Simulation summary

Calculations on KTa0.75Sb0.25O3/Sr0.5Ca0.5Sn0.25Ti0.75O3 on K0.5Ag0.5TaO3(001) with a dielectric-dependent hybrid+SOC (remark: this method failed a lab check: barrier for electrons) yield a conduction band offset of Sr0.5Ca0.5Sn0.25Ti0.75O3 with respect to KTa0.75Sb0.25O3 of 0.178 eV.
Calculations on a Hf3SnO8(010) slab (P2) with r2SCAN yield a surface energy γ of 1.48 J/m2.
Calculations on an α-Al(111)/paraelectric BaAl2O4(0001) stack with r2SCAN+rVV10 with HSE06 band edges (remark: this method failed a lab check: a barrier's change between two metals on one substrate) yield an n-type Schottky barrier height of 0.613 eV and a p-type Schottky barrier height of 5.02 eV.
With r2SCAN+rVV10, we obtain for tetragonal InGaSb2(100) [zincblende (110)] with a β-WP2(021) overlayer a smallest cross-interface atomic separation of 2.37 angstrom and an interface dipole of 0.915 eV.